First-principles data

| Formula | Space group | Case | Method | Remark | Net spin on the atom (in its Voronoi cell) [electrons] |
|---|---|---|---|---|---|
| 4H-SiC | P63mc | F on C's site next to N on C's site, 4H polytype, charge +1, spin 1/2, on the hexagonal site of C and the quasi-cubic site of C, about C1 symmetry, nucleus: Si with 3 C at 1.87 to 1.99 Å, 3.11 Å from the atom with the most spin | DD-PBE0 on HSE06 geometries | this charge is never the stable one | 0.064 |
| diamond cubic Si | Fd-3m | interstitial Sc, charge +2, spin 1/2, about C3v symmetry, nucleus: Sc with 10 Si at 2.49 to 2.83 Å, part of the defect and with the most spin | r2SCAN on HSE06 geometries | - | 0.307 |